{"compound": "clean m-HfO₂(1̄11)", "system": "surface Hf atom (bonded to 6 O, and to C of the adsorbate; 0.8 Å below the adsorbate-free surface's top heavy atom) beside intact adsorbed AlEt3, adsorbed at an areal density of 0.76/nm²", "method": "HSE06 ΔSCF on r2SCAN+rVV10 geometries", "remark": "its lab check passed, but had no case like this; its calibration, in a metal, may not carry over; less sure for a transition metal in a compound", "Hf 4f7/2 core ionization energy (relative to the vacuum level of the surface with no adsorbate, calibrated using one experimental peak) [eV]": 21.60}